DFT results

[MS0] CaSc₂O₄ (Fd3̄m): formation energy per atom = -3.63 eV per atom